DFT results

orthorhombic ordered LiNi2As0.5P1.5 (space group Amm2); DFT (LDA) (remark: doubtful: it includes the strain energy of another functional's geometry); ΔE_mix vs. I4/mmm LiNi2P2 and I4/mmm LiNi2As2: 8.573 meV per atom